DFT results

Calculations on orthorhombic titanium phosphide TiP₂ (Pnma, #62) (compare: mixture) with PBEsol against the same mixture relaxed again yield an E(compound) − E(competing-phase mixture) in PBEsol of -111 meV atom⁻¹.
Calculations on tetragonal iron boride Fe₃B₂ (P4/mbm, #127) (compare: mixture) with PBEsol against the same mixture relaxed again yield an E(compound) − E(competing-phase mixture) in PBEsol of 55 meV atom⁻¹.
With PBEsol against the same mixture relaxed again, we obtain for trigonal intermetallic Mg₃PtAg₂ (P3̄m1, #164) (compare: mixture) an E(compound) − E(competing-phase mixture) in PBEsol of 4 meV atom⁻¹.
Calculations on CrAl3 (I4/mmm) (compare: mixture) with PBEsol against the same mixture relaxed again yield an E(compound) − E(competing-phase mixture) in PBEsol of -64 meV atom⁻¹.